{"formula": "glassy HfSiO₄", "case": "reaction Si-O + NH3 → Si-NH2 + H-O of one molecule with one Si-O bond, Si–O scission at a site chosen as representative, 1.59 Å bond, target Si bound to 4 O, leaving-group O shared by 1 Si and 1 Hf with a bridging angle of 157°", "xc": "PBE0-D3(BJ) on r²SCAN+rVV10 geometries", "remark": "not checked against measurements; a learned potential made the glass; other bonds change too; the search is unsure in glasses with a metal", "energy of the molecule beside the bond before it reacts (relative to the free gas and the empty glass) [eV]": -1.76}
{"formula": "BPSG oxide with atomic ratios B/Si = 3/14 and P/Si = 2/14 (simulation cell Si₂₈B₆P₄O₇₅)", "case": "reaction B-O + HBr → B-Br + H-O of one molecule with one B-O bond, for one 1.37 Å B–O bond chosen for a low-energy transition state, attacked B bonded to 3 O, leaving O bonded to 1 B and 1 Si with a bond angle of 118°", "xc": "rev-vdW-DF2 on r²SCAN+rVV10 geometries", "remark": "not checked against measurements; the glass is a bond-switching model", "energy of the molecule beside the bond before it reacts (relative to the free gas and the empty glass) [eV]": -0.39}